Calculated properties

We ran r²SCAN on HSE06 geometries on Va_Ga–Sn_Ga in ZB gallium arsenide (charge 0, spin 1, about Cs symmetry, nucleus: As with 4 Ga at 2.45 to 2.48 Å, 6.84 Å from the atom with the most spin, mean of 2 alike) (remark: probably depends on the cell's size) and found that its CQ(⁷⁵As) is 13.1 MHz and its Voronoi spin population of the atom is 0.043 electrons.